Simulation summary

Formula & Symmetry & Theory & Remark & Result \\
\hline
tetragonal ZnPd2Sc & No. 139 & r²SCAN & - & cell volume per atom 15.6 Å³/atom \\
triclinic C10H8N2O2S2Sn & No. 2 & HSE & - & calculated band gap Eg 3.33 eV \\
hexagonal MoAc3O6Cl3 & No. 176 & r²SCAN & - & E_f -3.18 eV atom⁻¹ \\
rhombohedral RbFeSe2O7 & No. 166 & r2SCAN+U & - & pressure derivative of the band gap 1.1 meV/GPa; calculated derivative of the band gap with respect to ln V -0.02 eV; calculated direct band gap deformation potential ∂Eg,dir/∂ln V -0.05 eV; normalized volume derivative of the magnetic moment, (V/M)(dM/dV) 0.01; bulk modulus (K) 22.4 GPa \\
Ni2IBr3 & P-3m1 & r2SCAN+U+rVV10 & - & electron effective mass m* 4.70 m₀ \\
monoclinic Pt2PdTe4 & No. 12 & r²SCAN & metallic, and in good metals electrons carry most of the heat & Pugh's ductility index (B/G) 3.15; longitudinal sound velocity vL 3.27 km s⁻¹; shear wave velocity 1.54 km s⁻¹; average sound velocity 1.74 km s⁻¹; Debye characteristic temperature 179 K; lower limit of lattice thermal conductivity 0.42 W/m·K \\
rhombohedral MgInB2O6 & No. 148 & r²SCAN & - & C_abs/V of a small sphere in water (400–700 nm) 7.7 μm²/μm³; C_abs/V of a small sphere in water (700–1350 nm) 12 μm²/μm³ \\
cubic Cd2PdLi & No. 225 & r²SCAN & - & interband part of Im ε(ω) at a photon energy of 0.5 eV 18; interband part of Im ε(ω) at a photon energy of 0.75 eV 20; interband part of Im ε(ω) at a photon energy of 1 eV 23; interband part of Im ε(ω) at a photon energy of 1.25 eV 10; interband part of Im ε(ω) at a photon energy of 1.5 eV 6.0; interband part of Im ε(ω) at a photon energy of 2 eV 2.3 \\